Calculated properties

tetragonal Fe6CoRh2 (I4/mmm, No. 139), (110)-oriented surface by r²SCAN -> work function 4.72 eV
FeNiAs2 (P21/m), (101) surface by r²SCAN -> work function 4.98 eV